Simulation summary

When Rb2Au2HfTe4 (C2/m, no. 12) is calculated with DFT (r2SCAN), the atomic volume is 31.7 Å^3/atom. When CsTlSe (P4/nmm, no. 129) is calculated with DFT-PBEsol, the atomic volume is 37.0 Å^3/atom.